Compound	Space group	Case	Functional	Remark	Result
alpha-quartz silicon dioxide	P3₂21, trigonal	complex formed by tin on the silicon site and hafnium on the silicon site (Sn_Si–Hf_Si), charge -1, spin 1/2, about C1 symmetry, nucleus: O with 1 Hf at 1.87 Å and 1 Sn at 1.99 Å, 1.99 Å from the atom with the most spin	HSE06	a lower, rearranged state exists	isotropic hyperfine parameter a for ¹⁷O -12.6 MHz; ¹⁷O anisotropic HFCC A_aniso (A∥ = A_iso + 2A_aniso) -2.15 MHz; oxygen-17 quadrupole coupling constant (QCC) -2.96 MHz; asymmetry parameter η 0.07; Voronoi atomic spin population ρ 0.011 electrons; atomic s spin population ρs (PAW sphere) 0.001 electrons
HfO₂(1̄11) (monoclinic, clean surface)	-	Cl atom (bonded to Al) of intact adsorbed AlCl3, θ = 0.76 nm⁻²	HSE06 ΔSCF on r²SCAN+rVV10 geometries	not checked against measurements	Cl 2p3/2 XPS chemical shift referenced to the Cl atom bonded to Al in the free AlCl₃ molecule -2.24 eV